{"formula": "(101)-oriented K2H7P3O9 surface", "sg": "P-1", "case": "terminated by HO (out of HO3) over half a layer of H, PO, H, 2 O, half a layer of H, 2 O (out of HO3) and K, from the bulk band edges", "xc": "DFT (r2SCAN)", "EA [eV]": 0.4}
{"formula": "(10-1)-oriented TlBi2Cl7 surface", "sg": "P-1", "case": "terminated by Cl over Cl and 3 Cl, from the bulk band edges", "xc": "r²SCAN+rVV10", "EA [eV]": 3.9}